Q: What does HSE06 hybrid DFT give for a (11-20) film of Ca2Mg2Cu (about 8 Å thick (on the ordered crystal's own axes), with Sr for the outermost Ca)?
A: The calculated band gap is 0.0 eV.

Q: What does HSE06 hybrid DFT give for a neutral interstitial H atom (Hᵢ) in Ca₄GeSe₅ [I4] (30 atoms per supercell, pure elements as reference) (remark: doubtful: it includes the strain energy of another functional's geometry)?
A: The defect formation energy is 1.5 eV.